DFT results

Ag(NO3)2 in P21/c was studied in r2SCAN+rVV10, where its width of the fully spin-polarized energy window below the VBM equals 0.52 eV and its onset of opposite-spin states above the bottom of the conduction band equals 2.69 eV.

V2ZnMgO6 in Cm, monoclinic was studied in r2SCAN+U, where its width of the fully spin-polarized energy window below the VBM equals 1.57 eV and its onset of opposite-spin states above the bottom of the conduction band equals 0.72 eV.

PuGaNa2Br6 in R3, rhombohedral was studied in r2SCAN+U, where its width of the fully spin-polarized energy window below the VBM equals 0.23 eV and its onset of opposite-spin states above the bottom of the conduction band equals 1.69 eV.

Cu2NiTaO6 in P1 was studied in r2SCAN+U, where its width of the fully spin-polarized energy window below the VBM equals 0.09 eV and its onset of opposite-spin states above the bottom of the conduction band equals 0.84 eV.